When Hf7Mo (P4/mmm) is calculated with DFT-HSE06, the near-Fermi-level density of states (DOS, window half-width ≈ 0.2 eV) is 1.064 states/eV per atom.
We ran DFT-r2SCAN on NbCo2NiSi5 (P3m1) and found that its near-Fermi-level density of states (DOS, window half-width ≈ 0.2 eV) is 0.217 states/eV per atom.
We ran mBEEF on CrCo (Pnma) and found that its near-Fermi-level density of states (DOS, window half-width ≈ 0.2 eV) is 1.130 states/eV per atom and its energy difference ΔE with respect to the P4/mmm phase is 87.27 meV per atom.
We ran TM on TiSe2 (titanium(IV) selenide) (P63/mmc) and found that its near-Fermi-level density of states (DOS, window half-width ≈ 0.2 eV) is 0.349 states/eV per atom.
When LuCuZnAs2 (P3m1) is calculated with DFT-PBEsol, the near-Fermi-level density of states (DOS, window half-width ≈ 0.2 eV) is 0.077 states/eV per atom.
When Au3CuIn2 (P3m1) is calculated with DFT-PBEsol, the near-Fermi-level density of states (DOS, window half-width ≈ 0.2 eV) is 0.331 states/eV per atom.
We ran MS-B86bl on BaIr2BAs (I4mm) (shear strain of +1.8% between the [110] and [001] directions) and found that its near-Fermi-level density of states (DOS, window half-width ≈ 0.2 eV) is 0.277 states/eV per atom, its strain energy per atom is 0.779 meV per atom and its shear component of the stress tensor is 0.716 GPa.
When Pd2CuGa (P4/mmm) (ε_biax = -1.6% in the (001) plane) is calculated with HISS, the near-Fermi-level density of states (DOS, window half-width ≈ 0.2 eV) is 0.142 states/eV per atom, the strain energy per atom is 4.451 meV per atom and the average in-plane stress (σ_xx + σ_yy)/2 (tensile > 0) is -3.208 GPa.
We ran DFT-PBEsol on Ba2PdLi3Ga4 (P-4m2) and found that its near-Fermi-level density of states (DOS, window half-width ≈ 0.2 eV) is 0.690 states/eV per atom.
We ran BLYP on Pd4Zn3Al (I4/mmm) and found that its near-Fermi-level density of states (DOS, window half-width ≈ 0.2 eV) is 0.367 states/eV per atom.
We ran DFT-PBEsol on La2Ru2SnSi (P4mm) and found that its near-Fermi-level density of states (DOS, window half-width ≈ 0.2 eV) is 0.810 states/eV per atom.
When CaLaMg4Cu4 (P-1) is calculated with HSE12s, the near-Fermi-level density of states (DOS, window half-width ≈ 0.2 eV) is 0.460 states/eV per atom.
When BaBiO3 (Pm-3m) (at 2 GPa) is calculated with DFT (LDA), the near-Fermi-level density of states (DOS, window half-width ≈ 0.2 eV) is 0.153 states/eV per atom, the G_Hill is 67.46 GPa, the VRH-averaged elastic modulus E is 173.3 GPa, the elastic constant C11 is 273.9 GPa, the elastic constant C12 is 64.20 GPa and the elastic constant C44 is 49.84 GPa.
When Pd3NiAu2 (P4/mmm) (cell parameters taken from Pd3NiCu2) is calculated with LDA (VWN), the near-Fermi-level density of states (DOS, window half-width ≈ 0.2 eV) is 0.952 states/eV per atom, the spin polarization ratio near the Fermi energy is -14.02 % and the maximum atom-resolved spin moment is 0.415 μ_B.
When Fe5Pb (P-3m1) (cell parameters taken from Fe5Ge) is calculated with SCAN, the near-Fermi-level density of states (DOS, window half-width ≈ 0.2 eV) is 0.501 states/eV per atom, the spin polarization ratio near the Fermi energy is -32.13 % and the maximum atom-resolved spin moment is 2.594 μ_B.
When TiVAs (P-62m) is calculated with PBEsol+SOC, the near-Fermi-level density of states (DOS, window half-width ≈ 0.2 eV) is 0.816 states/eV per atom, the maximum atom-resolved spin moment is 1.000 μ_B and the highest atom-resolved orbital moment m_L in absolute value is 0.002 μ_B.
We ran SCAN+rVV10 on IrNiCu2 (C2/m) (ε_biax = +2% in the (100) plane) and found that its near-Fermi-level density of states (DOS, window half-width ≈ 0.2 eV) is 0.977 states/eV per atom and its average electron speed at the Fermi level is 2.807 10⁵ m/s.
We ran vdW-DF-cx on Sb4GaN4As (I-4m2) (on the lattice of In4GaN4As) (remark: doubtful) and found that its near-Fermi-level density of states (DOS, window half-width ≈ 0.2 eV) is 0.396 states/eV per atom.
When RuIr8 (I4/mmm) ([100] axis strained by +3%, remaining dimensions unchanged) is calculated with DFT-r2SCAN, the near-Fermi-level density of states (DOS, window half-width ≈ 0.2 eV) is 0.860 states/eV per atom, the strain energy per atom is 25.58 meV per atom and the stress along the uniaxial loading direction (positive for tension) is 18.29 GPa.
We ran WC on Ag3NO4 (P-43m) and found that its near-Fermi-level density of states (DOS, window half-width ≈ 0.2 eV) is 0.111 states/eV per atom.
When LaCuO3 (Pm-3m) (at 16 GPa) is calculated with DFT-PBEsol, the near-Fermi-level density of states (DOS, window half-width ≈ 0.2 eV) is 0.208 states/eV per atom.
When BaSrPt (P4/nmm) is calculated with BLYP, the near-Fermi-level density of states (DOS, window half-width ≈ 0.2 eV) is 0.486 states/eV per atom.
We ran WC on FeRh2Al3 (P4/mmm) (shear strain of +3.6% between the [100] and [001] directions) and found that its near-Fermi-level density of states (DOS, window half-width ≈ 0.2 eV) is 0.523 states/eV per atom.
When Y3Co (Cmcm) is calculated with N12, the near-Fermi-level density of states (DOS, window half-width ≈ 0.2 eV) is 1.399 states/eV per atom.